{"formula": "NiNbB", "sg": "#12", "xc": "r²SCAN", "4d-projected local density of states at the Fermi level per eV per niobium atom": 0.49, "3d-projected local density of states at the Fermi level per eV per nickel atom": 0.51, "2p-projected local density of states at the Fermi level per eV per boron atom": 0.13}
{"formula": "Al₄RhEuSi₂", "sg": "#123", "xc": "r²SCAN", "remark": "metallic, and in good metals electrons carry most of the heat", "bulk-to-shear modulus ratio": 1.77, "longitudinal wave velocity [km s⁻¹]": 5.98, "shear wave velocity [km s⁻¹]": 3.39, "Debye-averaged speed of sound [km s⁻¹]": 3.77, "characteristic Debye temperature Θ [K]": 429, "κL,min [W m-1 K-1]": 1.0}
{"formula": "TiP₄O₁₂", "sg": "#15", "xc": "r2SCAN + SOC", "magnitude of the valence-band spin splitting [meV]": 0.00, "valence-band linear Rashba/Dresselhaus spin-splitting coefficient [eV Å]": 0.00, "conduction band spin-splitting energy [meV]": 0.00, "SOC-induced spin-splitting parameter α (conduction band) [eV Å]": 0.00}
{"formula": "InAu₂FeO₆", "sg": "#15", "xc": "r2SCAN+U", "shear elastic modulus [GPa]": 47.1, "elastic modulus (E) [GPa]": 129, "Poisson's ratio": 0.37, "mass per unit volume [g/cm^3]": 9.05, "bulk modulus [GPa]": 156, "universal anisotropic index": 4.5}
{"formula": "C₁₆H₃₀N₄O₂S₂", "sg": "#2", "xc": "r2SCAN+rVV10", "bulk-to-shear modulus ratio": 2.35, "longitudinal wave velocity [km s⁻¹]": 3.95, "shear wave velocity [km s⁻¹]": 2.06, "Debye-averaged speed of sound [km s⁻¹]": 2.31, "characteristic Debye temperature Θ [K]": 337, "κL,min [W m-1 K-1]": 1.1}
{"formula": "Cs₂PbTe₂O₆", "sg": "#166", "xc": "HSE", "calculated direct gap Eg^dir [eV]": 4.13, "calculated band gap including spin-orbit coupling [eV]": 3.65, "calculated smallest direct gap including spin–orbit coupling (SOC) [eV]": 4.04}
{"formula": "Hf2NiSi2", "sg": "C2/m", "xc": "r²SCAN", "free-carrier plasma frequency [eV]": 3.02, "root-mean-square Fermi velocity [×10⁵ m/s]": 3.06, "ρλ [×10⁻¹⁶ Ω m²]": 19.4, "smallest principal plasma frequency [eV]": 2.72, "plasma frequency along the direction where it is highest [eV]": 3.29, "ρλ product along the best axis [×10⁻¹⁶ Ω m²]": 17.5}
{"formula": "WMg₂CuO₆", "sg": "#1", "xc": "HSE", "calculated bandgap [eV]": 3.09}
{"formula": "UOAt", "sg": "#129", "xc": "HSE", "calculated bandgap [eV]": 1.43}
{"formula": "NaH₄I", "sg": "#71", "xc": "r2SCAN+rVV10", "electric field gradient (EFG) Vzz at sodium nuclei [×10²¹ V/m²]": 1.00, "η of the EFG at Na": 0.01, "magnitude of the Na quadrupole coupling constant [MHz]": 2.51, "highest NQR transition frequency for Na [MHz]": 1.26, "electric field gradient (EFG) Vzz at hydrogen nuclei [×10²¹ V/m²]": 3.18, "η of the EFG at H": 0.03}
{"formula": "ZnPtMg", "sg": "#38", "xc": "r²SCAN", "hyperbolic spectral bandwidth Δ(ħω) [eV]": 0.00, "mean imaginary dielectric constant ε₂ due to interband transitions at wavelengths of 800 to 2500 nm": 38}
{"formula": "Pt₄YSr", "sg": "#216", "xc": "r²SCAN", "interband contribution to ε2 at 3 eV": 13, "interband contribution to ε2 at 5 eV": 5.1}
{"formula": "Pd6CuSe2", "sg": "Fmmm", "xc": "r²SCAN", "average Pd Bader charge [e]": -0.02, "average Cu Bader charge [e]": 0.35, "average Se Bader charge [e]": -0.11}
{"formula": "Sn₂Pd₄YCa", "sg": "#187", "xc": "r²SCAN", "enthalpy of formation [eV per atom]": -0.83}
{"formula": "V2Ni9Sb", "sg": "P4/mmm", "xc": "r²SCAN", "V spin moment magnitude (with SOC) [Bohr magnetons]": 0.60}
{"formula": "RuSrRa₂O₆", "sg": "#225", "xc": "r²SCAN", "average Ra Bader charge [e]": 1.63, "average Sr Bader charge [e]": 1.57, "average Ru Bader charge [e]": 2.27, "average O Bader charge [e]": -1.18}